crystal, symmetry, system, theory, remark, result
TlPN2, "Fd-3m, #227", -, r²SCAN, without LO-TO splitting, highest phonon wavenumber at q = 0 (without LO–TO splitting) 1275 cm⁻¹
HfTiZn2, "P4mm, #99", on the lattice of HfTiAg2, r²SCAN, "doubtful: differences from other cells or methods may come from unequal k-meshes, smearings or other settings", lowest zone-center optical phonon frequency (negative if imaginary) 108.8 cm⁻¹
TaNb3CN3, "P3m1, #156", -, optB86b-vdW, doubtful: it includes the strain energy of another functional's geometry, enthalpy of formation -0.68 eV per atom
FrCdCl3, "Pm-3m, #221", +2.25% shear strain between [110] and [001], PET-MAD-S 1.6+D3(BJ) (machine-learned potential), -, strain-induced change in total energy 0.785 meV per atom; tangential stress 0.370 GPa